DFT results

tetragonal MgZr2Rh (P4mm); r2SCAN meta-GGA; product of resistivity and electron mean free path in the ab plane 18.58 10⁻¹⁶ Ω m²; ρ_0 × λ (∥ c) 25.20 10⁻¹⁶ Ω m²
cubic V2MoFe (Fm-3m); HSEsol; bulk modulus K 267 GPa